dititanium nitride (Ti₂N) (P4₂/mnm), Ar at an interstitial site, additional low-energy Ar_i geometry, neighbours Ti ×8 and N ×4, nearest pristine-lattice Ti site at 1.93 Å | r2SCAN+rVV10 on rescaled r2SCAN geometries (remark: not checked against measurements) | relative energy (above r2SCAN's most stable site, which has Ar next to 6 Ti and 6 N; without zero-point energy) 0.03 eV